Simulation summary

## α-quartz SiO2(0001) with 9.7 geminal silanols per nm², band of the bend of OH bonded to Si (mixed with the symmetric Si-O stretch of OH bonded to Si; the lower in wavenumber of 2 such; one mode per cell) at the reacting site after the step O-H* + HfCl4 → O-HfCl3* + HCl, 1.4 nm² cell
DFT-PBEsol results
remark: not checked against measurements; the product may have lower forms; less sure, as it couples to atoms that were held
infrared band strength per cell for out-of-plane polarisation: 60 km/mol